DFT results

Formula; System; Theory; Remark; Reaction energy for uptake of the ligand [eV]
fluorinated β-Ga2O3(010), θ(F) = 11.6 nm⁻²; reaction GaBr* + F* + SiBr4(g) → GaBr2* + SiFBr3(g) at a top Ga atom (originally bonded to 3 F and 2 O), A = 1.37 nm² per surface cell; ωB97M-V//r²SCAN+rVV10; "not checked against measurements; a state may be metastable; the surface is metastable, as it has a lower form"; -0.55
α-AlF3(01-12) with one added AlF3 unit; reaction Al(C2H5)* + F* + C2H6(g) → Al(C2H5)2* + HF(g) at the added Al atom (originally bonded to 5 F), 1.92 nm² cell; r²SCAN+rVV10; "not checked against measurements; a state may be metastable"; 2.46
fluorinated monoclinic HfO2(-111), with 18.3 F per nm²; reaction Hf* + CO(g) → Hf(CO)* at a top Hf atom (originally bonded to already come out onto the surface, 6.3 Å from its site, and has 6 F), in a rebuilt form of the surface, 1.31 nm² cell; rev-vdW-DF2//r²SCAN+rVV10; "not checked against measurements; a state may be metastable; the surface has many rebuilt forms, and lower ones may exist; the surface is metastable, as it has a lower form"; -0.02
(0001) surface of fluorinated α-Al2O3, 15.3 F atoms/nm²; reaction Al(OCH3)* + F* + Si(CH3)3(OCH3)(g) → Al(OCH3)2* + SiF(CH3)3(g) at a top Al atom (originally bonded to 3 O and 3 F), A = 1.37 nm² per surface cell; rev-vdW-DF2//r²SCAN+rVV10; "not checked against measurements; a state may be metastable"; -0.23
GaF3(01-12) with one added GaF3 unit; reaction Ga(acac)2* + F* + Sn(acac)2(g) → Ga(acac)3* + SnF(acac)(g) at the added Ga atom (originally bonded to 6 F), 2.01 nm² cell; ωB97M-V//r²SCAN+rVV10; "not checked against measurements; a state may be metastable; crowded by its periodic images"; 0.18
(-111) surface of β-ZrF4; reaction Zr* + F* + HCOOH(g) → Zr(HCOO)* + HF(g) at a top Zr atom (originally bonded to 6 F), A = 1.80 nm² per surface cell; rev-vdW-DF2//r²SCAN+rVV10; not checked against measurements; 0.20
(0001) LaF3; reaction La(OCH3)* + F* + CH3OH(g) → La(OCH3)2* + HF(g) at a top La atom (originally bonded to 9 F), A = 1.33 nm² per surface cell; r²SCAN+rVV10; not checked against measurements; 0.53
clean bixbyite In2O3(111); reaction In(acac)* + Hacac(g) → In(acac)2* + H* (on O) at a top In atom (originally bonded to 5 O), A = 1.78 nm² per surface cell; HSE06-D3(BJ)//r²SCAN+rVV10; "not checked against measurements; a state may be metastable"; -1.08
HfF4(100) with a single extra HfF4 formula unit; reaction Hf* + NH3(g) → Hf(NH3)* at the added Hf atom (originally bonded to 6 F), A = 1.52 nm² per surface cell; RPBE//r²SCAN+rVV10; not checked against measurements; -0.72
HfO2(-111) (monoclinic phase, bare surface); reaction Hf(hfac)* + Hhfac(g) → Hf(hfac)2* + H* (on O) at a top Hf atom (originally bonded to 6 O), A = 1.31 nm² per surface cell; rev-vdW-DF2//r²SCAN+rVV10; "not checked against measurements; a state may be metastable"; -1.97
(010) YF3; reaction Y* + F* + SiH4(g) → YH* + SiH3F(g) at a top Y atom (originally bonded to 8 F), A = 1.66 nm² per surface cell; r²SCAN+rVV10; not checked against measurements; 1.34
NiCl2(10-14); reaction Ni* + CO(g) → Ni(CO)* at a top Ni atom (originally bonded to 5 Cl), 1.44 nm² cell; r²SCAN+rVV10; not checked against measurements; -0.76
clean (10-10) facet of wurtzite-structure ZnO; reaction Zn(CF3COO)* + CF3COOH(g) → Zn(CF3COO)2* + H* (on O) at a top Zn atom (originally bonded to 3 O), A = 1.34 nm² per surface cell; r²SCAN+rVV10; "not checked against measurements; a state may be metastable"; -2.06
LaCl3(10-10); reaction La(NH3)* + NH3(g) → La(NH3)2* at a top La atom (originally bonded to 8 Cl), 1.96 nm² cell; RPBE//r²SCAN+rVV10; "not checked against measurements; a state may be metastable"; -0.19
(100) surface of β-ZrF4; reaction Zr(OCH3)* + F* + Si(CH3)3(OCH3)(g) → Zr(OCH3)2* + SiF(CH3)3(g) at a top Zr atom (originally bonded to 6 F), A = 1.54 nm² per surface cell; ωB97M-V//r²SCAN+rVV10; "not checked against measurements; a state may be metastable"; -0.25
fluorinated rutile SnO2(110) surface with F coverage of 9.3 nm⁻²; reaction Sn(CH3)* + F* + Al(CH3)3(g) → Sn(CH3)2* + AlF(CH3)2(g) at a top Sn atom (originally bonded to 5 O and 1 F), A = 1.29 nm² per surface cell; HSE06-D3(BJ)//r²SCAN+rVV10; "not checked against measurements; a state may be metastable; sensitive to the slab's thickness"; 1.27
Ru(0001) with an adatom; reaction RuCl2* + PMe3(g) → RuCl2(PMe3)* at the added Ru atom (originally bonded to 3 Ru), 1.57 nm² cell; RPBE//r²SCAN+rVV10; "not checked against measurements; a state may be metastable; its electronic state is in doubt"; -0.65
(100) LiF; reaction Li* + F* + Sn(acac)2(g) → Li(acac)* + SnF(acac)(g) at a top Li atom (originally bonded to 5 F), A = 1.18 nm² per surface cell; r²SCAN+rVV10; not checked against measurements; 0.81
(110) ZnF2; reaction Zn(acac)* + F* + Sn(acac)2(g) → Zn(acac)2* + SnF(acac)(g) at a top Zn atom (originally bonded to 5 F), A = 1.65 nm² per surface cell; ωB97M-V//r²SCAN+rVV10; "not checked against measurements; a state may be metastable; crowded by its periodic images"; 0.09